Crystal & System & Functional & Shortest Si-Ru bond length between adsorbate and surface [angstrom] \\
\hline
SiH4 adsorbed on the clean Ru(0001) surface & coverage 0.99 per nm², reacted: split into SiH (on Ru) and 3 × H (on Ru), 3 Si-H bonds opened & rev-vdW-DF2 & 2.36 \\